Task: estimate the PBEsol+D3(BJ) result for the cesium copper silver iodide Cs3CuAgI (space group P4/mmm) (superlattice with a 1 + 1 repeat).
Answer: computed electronic band gap 0.00 eV

Q: What does PBE0 give for Cu2CdGeSe2S2 (space group P-42m) (2 + 2 superlattice)?
A: The computed electronic band gap is 1.89 eV.

Task: estimate the MVS result for SnGeSe4 (space group I-4) (3 + 3 superlattice).
Answer: computed electronic band gap 2.58 eV

Q: What does r2SCAN0 give for the magnesium manganese molybdenum oxide MgMnMo2O8 (space group P2) (superlattice with a 1 + 1 repeat)?
A: The computed electronic band gap is 2.95 eV.

Task: estimate the DFT-HSE06 result for cubic Laves phase NbCo2.
Answer: computed electronic band gap 0.00 eV
In the lab, it shows a band gap of 0 eV (MgCu2 type, a metal, no gap).

Q: What does DFT-HSE06 give for Au3PdIn (space group P3m1)?
A: The computed electronic band gap is 0.00 eV.

Q: What does BEEF-vdW give for the La-Mn-Rh compound La2MnRh2 (space group Immm)?
A: The computed electronic band gap is 0.00 eV.

Q: What does TM give for VMnCr (space group Cmmm) (1 + 1 superlattice)?
A: The computed electronic band gap is 0.00 eV.

Q: What does TASK give for Rb4ZnCdPbSn (space group Cm)?
A: The computed electronic band gap is 0.89 eV.

Q: What does DFT-HSE06 give for L12 Pt3Pb (space group Pm-3m)?
A: The computed electronic band gap is 0.00 eV.

Task: estimate the DFT-HSE06 result for Mg4ZnSiAl4 (space group Pmma) (superlattice with a 2 + 2 repeat).
Answer: computed electronic band gap 0.00 eV

Q: What does DFT (LDA) give for BaAuSn (space group Pnma)?
A: The computed electronic band gap is 0.00 eV.